Computed values

According to unimolecular rate theory on PBE0-D3(BJ), gaseous vtms (10 Pa in 100 Pa of N2, vtms: vinyltrimethylsilane, SiC5H12) (remark: the same calculation in ωB97M-V missed its lab check on main-group rates; faster routes may be missing) has a log10 of an upper bound on the summed rates of all one-step unimolecular decomposition channels in s⁻¹ at 100 °C of -31.8, a log10 of an upper bound on the summed rates of all one-step unimolecular decomposition channels in s⁻¹ at 200 °C of -21.1, a log10 of an upper bound on the summed rates of all one-step unimolecular decomposition channels in s⁻¹ at 300 °C of -14.1, a log10 of an upper bound on the summed rates of all one-step unimolecular decomposition channels in s⁻¹ at 400 °C of -9.2 and a conservative (lower-bound) decomposition temperature, total one-step unimolecular rate of 0.01 s⁻¹ of 635 °C.

According to unimolecular rate theory on ωB97M-V//PBE0-D3(BJ), gaseous SiClF3 (10 Pa in a N2 background of 100 Pa) (remark: this method missed its lab check on main-group rates) has a log10 of an upper bound on the summed rates of all one-step unimolecular decomposition channels in s⁻¹ at 100 °C of -52.6, a log10 of an upper bound on the summed rates of all one-step unimolecular decomposition channels in s⁻¹ at 200 °C of -38.1, a log10 of an upper bound on the summed rates of all one-step unimolecular decomposition channels in s⁻¹ at 300 °C of -28.8 and a log10 of an upper bound on the summed rates of all one-step unimolecular decomposition channels in s⁻¹ at 400 °C of -22.4.

At the unimolecular rate theory on ωB97M(2)//PBE0-D3(BJ) level, gaseous Ir(acac)3 (10 Pa in 100 Pa of N2, acac: acetylacetonate) (remark: the same calculation in ωB97M-V missed its lab check on main-group rates) shows a log10 of an upper bound on the summed rates of all one-step unimolecular decomposition channels in s⁻¹ at 100 °C of -24.2, a log10 of an upper bound on the summed rates of all one-step unimolecular decomposition channels in s⁻¹ at 200 °C of -14.4, a log10 of an upper bound on the summed rates of all one-step unimolecular decomposition channels in s⁻¹ at 300 °C of -7.9, a log10 of an upper bound on the summed rates of all one-step unimolecular decomposition channels in s⁻¹ at 400 °C of -3.4 and a conservative (lower-bound) decomposition temperature, total one-step unimolecular rate of 0.01 s⁻¹ of 440 °C.

According to unimolecular rate theory on CCSD(T)//PBE0-D3(BJ), gaseous HfF4 (10 Pa in a N2 background of 100 Pa) (remark: the same calculation in ωB97M-V missed its lab check on main-group rates; faster routes may be missing) has a log10 of an upper bound on the summed rates of all one-step unimolecular decomposition channels in s⁻¹ at 100 °C of -78.3, a log10 of an upper bound on the summed rates of all one-step unimolecular decomposition channels in s⁻¹ at 200 °C of -57.0, a log10 of an upper bound on the summed rates of all one-step unimolecular decomposition channels in s⁻¹ at 300 °C of -43.9 and a log10 of an upper bound on the summed rates of all one-step unimolecular decomposition channels in s⁻¹ at 400 °C of -35.0.

According to unimolecular rate theory on r2SCAN-D4//PBE0-D3(BJ), gaseous CH3C(CH2)CH3 (10 Pa in a N2 background of 100 Pa) (remark: the same calculation in ωB97M-V missed its lab check on main-group rates; faster routes may be missing) has a log10 of an upper bound on the summed rates of all one-step unimolecular decomposition channels in s⁻¹ at 100 °C of -30.7, a log10 of an upper bound on the summed rates of all one-step unimolecular decomposition channels in s⁻¹ at 200 °C of -20.5, a log10 of an upper bound on the summed rates of all one-step unimolecular decomposition channels in s⁻¹ at 300 °C of -13.8, a log10 of an upper bound on the summed rates of all one-step unimolecular decomposition channels in s⁻¹ at 400 °C of -9.0 and a conservative (lower-bound) decomposition temperature, total one-step unimolecular rate of 0.01 s⁻¹ of 635 °C.

According to unimolecular rate theory on ωB97M(2)//PBE0-D3(BJ), gaseous CH3NHCN (10 Pa in a N2 background of 100 Pa) (remark: the same calculation in ωB97M-V missed its lab check on main-group rates; faster routes may be missing) has a log10 of an upper bound on the summed rates of all one-step unimolecular decomposition channels in s⁻¹ at 100 °C of -28.0, a log10 of an upper bound on the summed rates of all one-step unimolecular decomposition channels in s⁻¹ at 200 °C of -18.6, a log10 of an upper bound on the summed rates of all one-step unimolecular decomposition channels in s⁻¹ at 300 °C of -12.5, a log10 of an upper bound on the summed rates of all one-step unimolecular decomposition channels in s⁻¹ at 400 °C of -8.4 and a conservative (lower-bound) decomposition temperature, total one-step unimolecular rate of 0.01 s⁻¹ of 670 °C.

According to unimolecular rate theory on CCSD(T)//PBE0-D3(BJ), gaseous Ru(PhEt)(chd) (10 Pa in 100 Pa of N2, PhEt: ethylbenzene, chd: 1,3-cyclohexadiene) (remark: the same calculation in ωB97M-V missed its lab check on main-group rates; faster routes may be missing) has a log10 of an upper bound on the summed rates of all one-step unimolecular decomposition channels in s⁻¹ at 100 °C of -27.2, a log10 of an upper bound on the summed rates of all one-step unimolecular decomposition channels in s⁻¹ at 200 °C of -17.2, a log10 of an upper bound on the summed rates of all one-step unimolecular decomposition channels in s⁻¹ at 300 °C of -10.7, a log10 of an upper bound on the summed rates of all one-step unimolecular decomposition channels in s⁻¹ at 400 °C of -6.1 and a conservative (lower-bound) decomposition temperature, total one-step unimolecular rate of 0.01 s⁻¹ of 525 °C.

At the unimolecular rate theory on ωB97M-V//PBE0-D3(BJ) level, gaseous H2 (10 Pa in a N2 background of 100 Pa) (remark: this method missed its lab check on main-group rates) shows a log10 of an upper bound on the summed rates of all one-step unimolecular decomposition channels in s⁻¹ at 100 °C of -52.4, a log10 of an upper bound on the summed rates of all one-step unimolecular decomposition channels in s⁻¹ at 200 °C of -39.8, a log10 of an upper bound on the summed rates of all one-step unimolecular decomposition channels in s⁻¹ at 300 °C of -31.6 and a log10 of an upper bound on the summed rates of all one-step unimolecular decomposition channels in s⁻¹ at 400 °C of -25.8.

At the unimolecular rate theory on ωB97M-V//PBE0-D3(BJ) level, gaseous BH2OC(CF3)(CHC(CF3)(O)) (10 Pa in a N2 background of 100 Pa) (remark: this method missed its lab check on main-group rates; faster routes may be missing) shows a log10 of an upper bound on the summed rates of all one-step unimolecular decomposition channels in s⁻¹ at 100 °C of -9.7, a log10 of an upper bound on the summed rates of all one-step unimolecular decomposition channels in s⁻¹ at 200 °C of -4.2, a log10 of an upper bound on the summed rates of all one-step unimolecular decomposition channels in s⁻¹ at 300 °C of -0.6, a log10 of an upper bound on the summed rates of all one-step unimolecular decomposition channels in s⁻¹ at 400 °C of 1.9 and a conservative (lower-bound) decomposition temperature, total one-step unimolecular rate of 0.01 s⁻¹ of 255 °C.

According to unimolecular rate theory on r2SCAN-D4//PBE0-D3(BJ), gaseous NbCl4 (10 Pa in a N2 background of 100 Pa) (remark: the same calculation in ωB97M-V missed its lab check on main-group rates) has a log10 of an upper bound on the summed rates of all one-step unimolecular decomposition channels in s⁻¹ at 100 °C of -40.8, a log10 of an upper bound on the summed rates of all one-step unimolecular decomposition channels in s⁻¹ at 200 °C of -28.7, a log10 of an upper bound on the summed rates of all one-step unimolecular decomposition channels in s⁻¹ at 300 °C of -21.0 and a log10 of an upper bound on the summed rates of all one-step unimolecular decomposition channels in s⁻¹ at 400 °C of -15.7.

At the unimolecular rate theory on ωB97M(2)//PBE0-D3(BJ) level, gaseous Al(CH3)2Cp (10 Pa in a N2 background of 100 Pa) (remark: the same calculation in ωB97M-V missed its lab check on main-group rates) shows a log10 of an upper bound on the summed rates of all one-step unimolecular decomposition channels in s⁻¹ at 100 °C of -27.3, a log10 of an upper bound on the summed rates of all one-step unimolecular decomposition channels in s⁻¹ at 200 °C of -17.9, a log10 of an upper bound on the summed rates of all one-step unimolecular decomposition channels in s⁻¹ at 300 °C of -11.4, a log10 of an upper bound on the summed rates of all one-step unimolecular decomposition channels in s⁻¹ at 400 °C of -6.8 and a conservative (lower-bound) decomposition temperature, total one-step unimolecular rate of 0.01 s⁻¹ of 555 °C.

At the unimolecular rate theory on PBE0-D3(BJ) level, gaseous CH3NCCH2 (10 Pa in 100 Pa of N2) (remark: the same calculation in ωB97M-V missed its lab check on main-group rates; faster routes may be missing) shows a log10 of an upper bound on the summed rates of all one-step unimolecular decomposition channels in s⁻¹ at 100 °C of -14.7, a log10 of an upper bound on the summed rates of all one-step unimolecular decomposition channels in s⁻¹ at 200 °C of -8.4, a log10 of an upper bound on the summed rates of all one-step unimolecular decomposition channels in s⁻¹ at 300 °C of -4.4, a log10 of an upper bound on the summed rates of all one-step unimolecular decomposition channels in s⁻¹ at 400 °C of -1.7 and a conservative (lower-bound) decomposition temperature, total one-step unimolecular rate of 0.01 s⁻¹ of 385 °C.

At the unimolecular rate theory on CCSD(T)//PBE0-D3(BJ) level, gaseous MoHCp(CO)3 (10 Pa in a N2 background of 100 Pa) (remark: the same calculation in ωB97M-V missed its lab check on main-group rates; a ground state's spin is unsure) shows a log10 of an upper bound on the summed rates of all one-step unimolecular decomposition channels in s⁻¹ at 100 °C of -11.4, a log10 of an upper bound on the summed rates of all one-step unimolecular decomposition channels in s⁻¹ at 200 °C of -5.2, a log10 of an upper bound on the summed rates of all one-step unimolecular decomposition channels in s⁻¹ at 300 °C of -1.2, a log10 of an upper bound on the summed rates of all one-step unimolecular decomposition channels in s⁻¹ at 400 °C of 1.6 and a conservative (lower-bound) decomposition temperature, total one-step unimolecular rate of 0.01 s⁻¹ of 275 °C.

At the unimolecular rate theory on r2SCAN-D4//PBE0-D3(BJ) level, gaseous ZrBr4 (10 Pa in a N2 background of 100 Pa) (remark: the same calculation in ωB97M-V missed its lab check on main-group rates) shows a log10 of an upper bound on the summed rates of all one-step unimolecular decomposition channels in s⁻¹ at 100 °C of -40.4, a log10 of an upper bound on the summed rates of all one-step unimolecular decomposition channels in s⁻¹ at 200 °C of -28.3, a log10 of an upper bound on the summed rates of all one-step unimolecular decomposition channels in s⁻¹ at 300 °C of -20.7 and a log10 of an upper bound on the summed rates of all one-step unimolecular decomposition channels in s⁻¹ at 400 °C of -15.5.

At the unimolecular rate theory on ωB97M-V//PBE0-D3(BJ) level, gaseous RuCl4 (10 Pa in 100 Pa of N2) (remark: this method missed its lab check on main-group rates; the fastest channel needs a change of spin, so may be far slower; a ground state's spin is unsure) shows a log10 of an upper bound on the summed rates of all one-step unimolecular decomposition channels in s⁻¹ at 100 °C of -16.5, a log10 of an upper bound on the summed rates of all one-step unimolecular decomposition channels in s⁻¹ at 200 °C of -10.2, a log10 of an upper bound on the summed rates of all one-step unimolecular decomposition channels in s⁻¹ at 300 °C of -6.2, a log10 of an upper bound on the summed rates of all one-step unimolecular decomposition channels in s⁻¹ at 400 °C of -3.5 and a conservative (lower-bound) decomposition temperature, total one-step unimolecular rate of 0.01 s⁻¹ of 475 °C.

According to unimolecular rate theory on PBE0-D3(BJ), gaseous cyclo[CHCHCHCHCHCHCHCH] (10 Pa in a N2 background of 100 Pa) (remark: the same calculation in ωB97M-V missed its lab check on main-group rates; faster routes may be missing) has a log10 of an upper bound on the summed rates of all one-step unimolecular decomposition channels in s⁻¹ at 100 °C of -35.8, a log10 of an upper bound on the summed rates of all one-step unimolecular decomposition channels in s⁻¹ at 200 °C of -24.5, a log10 of an upper bound on the summed rates of all one-step unimolecular decomposition channels in s⁻¹ at 300 °C of -17.2, a log10 of an upper bound on the summed rates of all one-step unimolecular decomposition channels in s⁻¹ at 400 °C of -12.0 and a conservative (lower-bound) decomposition temperature, total one-step unimolecular rate of 0.01 s⁻¹ of 735 °C.

According to unimolecular rate theory on CCSD(T)//PBE0-D3(BJ), gaseous Ru(dmpd)2 (10 Pa in 100 Pa of N2, dmpd: 2,4-dimethylpentadienyl) (remark: the same calculation in ωB97M-V missed its lab check on main-group rates) has a log10 of an upper bound on the summed rates of all one-step unimolecular decomposition channels in s⁻¹ at 100 °C of -36.6, a log10 of an upper bound on the summed rates of all one-step unimolecular decomposition channels in s⁻¹ at 200 °C of -24.2, a log10 of an upper bound on the summed rates of all one-step unimolecular decomposition channels in s⁻¹ at 300 °C of -16.2, a log10 of an upper bound on the summed rates of all one-step unimolecular decomposition channels in s⁻¹ at 400 °C of -10.5 and a conservative (lower-bound) decomposition temperature, total one-step unimolecular rate of 0.01 s⁻¹ of 660 °C.

According to unimolecular rate theory on r2SCAN-D4//PBE0-D3(BJ), gaseous BH2N(C(CH3)(NCH3))(CH3) (10 Pa in a N2 background of 100 Pa) (remark: the same calculation in ωB97M-V missed its lab check on main-group rates; faster routes may be missing) has a log10 of an upper bound on the summed rates of all one-step unimolecular decomposition channels in s⁻¹ at 100 °C of -21.1, a log10 of an upper bound on the summed rates of all one-step unimolecular decomposition channels in s⁻¹ at 200 °C of -12.8, a log10 of an upper bound on the summed rates of all one-step unimolecular decomposition channels in s⁻¹ at 300 °C of -7.4, a log10 of an upper bound on the summed rates of all one-step unimolecular decomposition channels in s⁻¹ at 400 °C of -3.6 and a conservative (lower-bound) decomposition temperature, total one-step unimolecular rate of 0.01 s⁻¹ of 455 °C.

At the unimolecular rate theory on PBE0-D3(BJ) level, gaseous CH3 (10 Pa in 100 Pa of N2) (remark: the same calculation in ωB97M-V missed its lab check on main-group rates) shows a log10 of an upper bound on the summed rates of all one-step unimolecular decomposition channels in s⁻¹ at 100 °C of -51.6, a log10 of an upper bound on the summed rates of all one-step unimolecular decomposition channels in s⁻¹ at 200 °C of -38.4, a log10 of an upper bound on the summed rates of all one-step unimolecular decomposition channels in s⁻¹ at 300 °C of -29.8 and a log10 of an upper bound on the summed rates of all one-step unimolecular decomposition channels in s⁻¹ at 400 °C of -23.7.

At the unimolecular rate theory on PBE0-D3(BJ) level, gaseous CH3CH(CH3)CH3 (10 Pa in 100 Pa of N2) (remark: the same calculation in ωB97M-V missed its lab check on main-group rates; faster routes may be missing) shows a log10 of an upper bound on the summed rates of all one-step unimolecular decomposition channels in s⁻¹ at 100 °C of -29.6, a log10 of an upper bound on the summed rates of all one-step unimolecular decomposition channels in s⁻¹ at 200 °C of -19.1, a log10 of an upper bound on the summed rates of all one-step unimolecular decomposition channels in s⁻¹ at 300 °C of -12.3, a log10 of an upper bound on the summed rates of all one-step unimolecular decomposition channels in s⁻¹ at 400 °C of -7.5 and a conservative (lower-bound) decomposition temperature, total one-step unimolecular rate of 0.01 s⁻¹ of 575 °C.

At the unimolecular rate theory on ωB97M-V//PBE0-D3(BJ) level, gaseous WI3 (10 Pa in a N2 background of 100 Pa) (remark: this method missed its lab check on main-group rates) shows a log10 of an upper bound on the summed rates of all one-step unimolecular decomposition channels in s⁻¹ at 100 °C of -24.7, a log10 of an upper bound on the summed rates of all one-step unimolecular decomposition channels in s⁻¹ at 200 °C of -17.0, a log10 of an upper bound on the summed rates of all one-step unimolecular decomposition channels in s⁻¹ at 300 °C of -12.0, a log10 of an upper bound on the summed rates of all one-step unimolecular decomposition channels in s⁻¹ at 400 °C of -8.6 and a conservative (lower-bound) decomposition temperature, total one-step unimolecular rate of 0.01 s⁻¹ of 760 °C.

According to unimolecular rate theory on ωB97M(2)//PBE0-D3(BJ), gaseous C2H6 (10 Pa in a N2 background of 100 Pa) (remark: the same calculation in ωB97M-V missed its lab check on main-group rates; faster routes may be missing) has a log10 of an upper bound on the summed rates of all one-step unimolecular decomposition channels in s⁻¹ at 100 °C of -35.8, a log10 of an upper bound on the summed rates of all one-step unimolecular decomposition channels in s⁻¹ at 200 °C of -24.8, a log10 of an upper bound on the summed rates of all one-step unimolecular decomposition channels in s⁻¹ at 300 °C of -17.6 and a log10 of an upper bound on the summed rates of all one-step unimolecular decomposition channels in s⁻¹ at 400 °C of -12.7.

At the unimolecular rate theory on PBE0-D3(BJ) level, gaseous ZnCl2 (10 Pa in a N2 background of 100 Pa) (remark: the same calculation in ωB97M-V missed its lab check on main-group rates) shows a log10 of an upper bound on the summed rates of all one-step unimolecular decomposition channels in s⁻¹ at 100 °C of -47.0, a log10 of an upper bound on the summed rates of all one-step unimolecular decomposition channels in s⁻¹ at 200 °C of -34.8, a log10 of an upper bound on the summed rates of all one-step unimolecular decomposition channels in s⁻¹ at 300 °C of -26.9 and a log10 of an upper bound on the summed rates of all one-step unimolecular decomposition channels in s⁻¹ at 400 °C of -21.4.

According to unimolecular rate theory on r2SCAN-D4//PBE0-D3(BJ), gaseous Al(CH3)Cl2 (10 Pa in a N2 background of 100 Pa) (remark: the same calculation in ωB97M-V missed its lab check on main-group rates) has a log10 of an upper bound on the summed rates of all one-step unimolecular decomposition channels in s⁻¹ at 100 °C of -27.3, a log10 of an upper bound on the summed rates of all one-step unimolecular decomposition channels in s⁻¹ at 200 °C of -18.0, a log10 of an upper bound on the summed rates of all one-step unimolecular decomposition channels in s⁻¹ at 300 °C of -12.1, a log10 of an upper bound on the summed rates of all one-step unimolecular decomposition channels in s⁻¹ at 400 °C of -8.1 and a conservative (lower-bound) decomposition temperature, total one-step unimolecular rate of 0.01 s⁻¹ of 665 °C.